| Formula | Symmetry | System | Method | Remark | Computed Eg (direct) [eV] |
|---|---|---|---|---|---|
| Hf₅S₈Se₂ | #12 | free-standing 2D crystal, number of layers: 1 | DFT-LDA | - | 0.993 |
| RbBi2Br7 | P-1 | (110) surface, 12.7 Å film | r2SCAN meta-GGA | - | 2.704 |
| AgIn₂AsSe₂(1 0 0) | #119 | d_slab = 6.4 Å | HISS+SOC | doubtful: the run may have ended in a false, metastable or unconverged electronic or spin state | 0.147 |
| MgIn₂Se₄(1 0 1) | #121 | d_slab = 20.7 Å | HSE06 hybrid DFT | - | 1.802 |